DFT results

[HSE06] 4H-SiC, pair made of a Si-on-C antisite defect and a H interstitial (Si_C–H_i), 4H polytype, charge 0, spin 1/2, on the hexagonal site of C, about Cs symmetry, nucleus: C with 4 Si at 1.87 to 1.89 Å, 3.61 Å from the atom with the most spin (remark: this charge is never the stable one): A(¹³C) principal value (smallest in magnitude) = 36.4 MHz, middle principal component of the carbon-13 HFC tensor (ordered by magnitude) = 36.7 MHz, largest-magnitude principal value of the ¹³C hyperfine tensor = 48.8 MHz, core contribution to A_iso(¹³C) = -3.66 MHz